PET-OMat-S (machine-learned potential) gives CGe$_{11}$Si$_2$ (space group R3m, no. 160) (remark: without LO-TO splitting) a highest phonon wavenumber at q = 0 (without LO–TO splitting) of 595 cm⁻¹.